DFT results

When gaseous LaBr2(NH2) (name: amidodibromolanthanum) is calculated with B2GP-PLYP-D3(BJ)//ωB97X-D3(BJ) (remark: not checked against measurements), the vertical ionization energy is 9.59 eV, the ionization energy (adiabatic) is 8.65 eV, the electron affinity at the fixed neutral geometry is 0.98 eV, the adiabatic electron affinity is 1.08 eV and the anion VDE is 1.16 eV.
When gaseous Zr(SH)3 (name: tris(sulfanyl)zirconium) is calculated with ωB97M-V//ωB97X-D3(BJ) (remark: not checked against measurements), the vertical ionization energy is 7.37 eV, the ionization energy (adiabatic) is 7.05 eV, the electron affinity at the fixed neutral geometry is 1.20 eV, the adiabatic electron affinity (rearranged anion) is 3.29 eV and the vertical detachment energy of the rearranged negative ion is 4.63 eV.